At the PBEsol level, Fe$_6$Co$_4$MnNi (C2/m) shows a mean distance from the Mn site to its 12 nearest neighbours of 2.555 Å.